First-principles data

1. AlH(CH3)F adsorbed on Al/Rh-terminated RhAl(110): rev-vdW-DF2 shortest Al–Rh bond length between adsorbate and surface 2.51 angstrom, shortest bond between an Al atom of the adsorbate and an Al atom of the surface 2.76 angstrom, shortest F–Al bond length between adsorbate and surface 1.91 angstrom, shortest H–Rh bond length between adsorbate and surface 1.65 angstrom, Al–C bond length in the adsorbate 1.95 angstrom, C–H bond length in the adsorbate 1.10 angstrom